r2SCAN+rVV10 predicts that CoCp(CO)2 adsorbed on hydroxylated monoclinic HfO2(-111), with 2.3 terminal OH and 2.3 bridging OH per nm² (non-dissociative adsorption, θ = 0.76 nm⁻²) (remark: a bond of the surface opens) has a min. d(Co–Hf), adsorbate Co to surface Hf of 3.10 Å, a min. d(O–Hf), adsorbate O to surface Hf of 2.20 Å, a min. d(C–O), adsorbate C to surface O of 1.34 Å, a largest change in cobalt-carbon bond length on adsorption of 0.126 Å, a largest change in carbon-oxygen bond length on adsorption of 0.124 Å and a maximum adsorption-induced C–C bond length change of -0.015 Å.